Calculations on butanethiol adsorbed on distorted bare cubic TaN(100) surface (supercell area 1.54 nm², p_gas = 10 Pa) with transition-state theory on optB88-vdW//r²SCAN+rVV10 (remark: not checked against measurements; a structure isn't fully relaxed; its electronic state is in doubt; the ideal slab's distortion is peculiar to this cell) yield a log10 of the fractional coverage of physisorbed or chemisorbed intact molecules in equilibrium with the gas at 250 °C, not counting reactions of -1.6.
Calculations on bis(ethylcyclopentadienyl)ruthenium adsorbed on a full inhibitor layer of butylphosphonic acid (bound by BuPO3H2 + OH* → PC4H10O3* + H2O; 3.4 per nm²), less one molecule per cell, on amorphous MoO3 surface bearing 4.1 OH groups per square nanometer, a model of the native oxide on Mo metal (supercell area 1.46 nm², p_gas = 10 Pa) with transition-state theory on rev-vdW-DF2//r²SCAN+rVV10 (remark: not checked against measurements; may be too low, as electrons probably enter the slab's coarsely sampled conduction band; one patch of a glass that a learned potential made; the reference layer relaxed to a lower form; with estimated vibrations) yield a log10 of the fractional coverage of physisorbed or chemisorbed intact molecules in equilibrium with the gas at 250 °C, not counting reactions of -5.7.
Calculations on (1,3-cyclohexadiene)(p-cymene)ruthenium adsorbed on wurtzite CoO(0001) with 5.7 bridging OH per nm² (a model of cobalt's native oxide) (1.40 nm² cell, gas at 10 Pa) with transition-state theory on HSE06-D3(BJ)//r²SCAN+rVV10 (remark: not checked against measurements) yield a log10 of the fractional coverage of physisorbed or chemisorbed intact molecules in equilibrium with the gas at 250 °C, not counting reactions of -3.8.
Calculations on tetrakis(dimethylamido)hafnium adsorbed on a full inhibitor layer of aniline (bound by aniline → C6H6N* + ½ H2; 3.9 per nm²) on Mo(110), with half a layer of O in threefold hollows (2×1) (1.82 nm² cell, gas at 10 Pa) with transition-state theory on r²SCAN+rVV10 (remark: not checked against measurements; with estimated vibrations) yield a log10 of the fractional coverage of physisorbed or chemisorbed intact molecules in equilibrium with the gas at 250 °C, not counting reactions of -8.3.
With transition-state theory on rev-vdW-DF2//r²SCAN+rVV10, we obtain for MoO2Br2 adsorbed on bare (110) face of tungsten (supercell area 1.13 nm², p_gas = 10 Pa) (remark: this method missed its lab check on desorption; a lower, reacted state exists) a log10 of the fractional coverage of physisorbed or chemisorbed intact molecules in equilibrium with the gas at 250 °C, not counting reactions of 0.0.
With transition-state theory on rev-vdW-DF2//r²SCAN+rVV10, we obtain for HfCl4 adsorbed on a full inhibitor layer of pinacolborane (bound by HBpin + H* → BC6H12O2* + H2; 1.7 per nm²) on a-Si3N4 surface bearing 4.3 NH2 groups and 4.3 NH groups per nm² (supercell area 1.16 nm², p_gas = 10 Pa) (remark: not checked against measurements; one patch of a glass that a learned potential made; the slab has a lower form; with estimated vibrations) a log10 of the fractional coverage of physisorbed or chemisorbed intact molecules in equilibrium with the gas at 250 °C, not counting reactions of -1.5.
With transition-state theory on rev-vdW-DF2//r²SCAN+rVV10, we obtain for bis(ethylcyclopentadienyl)ruthenium adsorbed on a full inhibitor layer of (dimethylamino)trimethylsilane (bound by SiMe3(NMe2) → SiC3H9* + C2H6N*; 0.8 per nm²) on HfO2 (amorphous, bare surface) (supercell area 1.19 nm², p_gas = 10 Pa) (remark: not checked against measurements; one patch of a glass that a learned potential made; with estimated vibrations) a log10 of the fractional coverage of physisorbed or chemisorbed intact molecules in equilibrium with the gas at 250 °C, not counting reactions of -6.2.
With transition-state theory on r²SCAN+rVV10, we obtain for tetrakis(dimethylamido)hafnium adsorbed on a full inhibitor layer of octylphosphonic acid (bound by OctPO3H2 → PC8H18O3* + ½ H2; 5.7 per nm²) on bare (0001) face of ruthenium (supercell area 1.57 nm², p_gas = 10 Pa) (remark: not checked against measurements; with estimated vibrations) a log10 of the fractional coverage of physisorbed or chemisorbed intact molecules in equilibrium with the gas at 250 °C, not counting reactions of -10.6.
Calculations on WCl5 adsorbed on O-covered TiN(111) (1 ML O in the sites the next N layer would occupy), 1/3 of the O carrying H (supercell area 0.93 nm², p_gas = 10 Pa) with transition-state theory on r²SCAN+rVV10 (remark: not checked against measurements; crowded by its periodic images; includes a surface proton's move; the adsorbed molecule is an ion) yield a log10 of the fractional coverage of physisorbed or chemisorbed intact molecules in equilibrium with the gas at 250 °C, not counting reactions of -0.1.
Calculations on MoCl5 adsorbed on a full inhibitor layer of (dimethylamino)trimethylsilane (bound by SiMe3(NMe2) + H* → SiC3H9* + C2H7N; 3.3 per nm²), less one molecule per cell, on Si0.5Ge0.5(100) with OH on each dimer's Si and H on its Ge, on alternate sides of the row (supercell area 1.22 nm², p_gas = 10 Pa) with transition-state theory on rev-vdW-DF2//r²SCAN+rVV10 (remark: not checked against measurements; an electron may have moved between the precursor and the surface; one random arrangement of the alloy; with estimated vibrations) yield a log10 of the fractional coverage of physisorbed or chemisorbed intact molecules in equilibrium with the gas at 400 °C, not counting reactions of -5.9.
With transition-state theory on optB88-vdW//r²SCAN+rVV10, we obtain for H2O adsorbed on a full inhibitor layer of isopropanol (bound by iPrOH → C3H7O* + ½ H2; 3.4 per nm²) on bare Cu(111) (1.48 nm² cell, gas at 10 Pa) (remark: r2SCAN+rVV10 missed its lab check on layers' densities and losses) a log10 of the fractional coverage of physisorbed or chemisorbed intact molecules in equilibrium with the gas at 250 °C, not counting reactions of -6.9.
Calculations on bis(1-dimethylamino-2-propoxo)nickel adsorbed on a full inhibitor layer of (dimethylamino)trimethylsilane (bound by SiMe3(NMe2) + H* → SiC3H9* + C2H7N; 2.8 per nm²), less one molecule per cell, on amorphous SiO2 with 4.1×10¹⁴ OH/cm² (supercell area 1.45 nm², p_gas = 10 Pa) with transition-state theory on optB88-vdW//r²SCAN+rVV10 (remark: not checked against measurements; one patch of a glass that a learned potential made; the slab has a lower form; with estimated vibrations) yield a log10 of the fractional coverage of physisorbed or chemisorbed intact molecules in equilibrium with the gas at 250 °C, not counting reactions of -4.2.
With transition-state theory on rev-vdW-DF2//r²SCAN+rVV10, we obtain for H2 adsorbed on amorphous Ta2O5 with 4.7 OH per nm², carrying the product of O-H* + Mo(PhEt)2 → O-Mo(PhEt)(PhEt·H)* (1.27 nm² cell, gas at 10 Pa) (remark: not checked against measurements; includes a rearrangement of the surface; one patch of a glass that a learned potential made; the precursor's own reaction is doubtful; the slab has a lower form) a log10 of the fractional coverage of physisorbed or chemisorbed intact molecules in equilibrium with the gas at 250 °C, not counting reactions of -5.7.
Calculations on MoCl5 adsorbed on a full inhibitor layer of butanethiol (bound by BuSH → C4H9S* + ½ H2; 7.0 per nm²) on bare (111) face of rhodium (supercell area 0.99 nm², p_gas = 10 Pa) with transition-state theory on rev-vdW-DF2//r²SCAN+rVV10 (remark: not checked against measurements; its electronic state is in doubt; r2SCAN+rVV10's magnetism here may be an artefact; the adsorbed precursor is ionized, so this holds only at about one per cell; with estimated vibrations) yield a log10 of the fractional coverage of physisorbed or chemisorbed intact molecules in equilibrium with the gas at 400 °C, not counting reactions of -7.1.
With transition-state theory on optB88-vdW//r²SCAN+rVV10, we obtain for tetrakis(dimethylamido)hafnium adsorbed on a full inhibitor layer of 3-hexyne (bound by hexyne → C6H9* + H*; 2.6 per nm²), less one molecule per cell, on clean C54-TiSi2(001) (supercell area 1.57 nm², p_gas = 10 Pa) (remark: not checked against measurements; the slab has a lower form; with estimated vibrations) a log10 of the fractional coverage of physisorbed or chemisorbed intact molecules in equilibrium with the gas at 250 °C, not counting reactions of -1.5.
Calculations on H2 adsorbed on Cu2O(100) with 5.6 bridging OH/nm² standing in for copper's native oxide, carrying the product of the reaction O-H* + MoOF4 → O-MoOF3* + HF (supercell area 1.43 nm², p_gas = 10 Pa) with transition-state theory on HSE06-D3(BJ)//r²SCAN+rVV10 (remark: not checked against measurements; its electronic state is in doubt; the precursor's own reaction is doubtful) yield a log10 of the fractional coverage of physisorbed or chemisorbed intact molecules in equilibrium with the gas at 250 °C, not counting reactions of -7.2.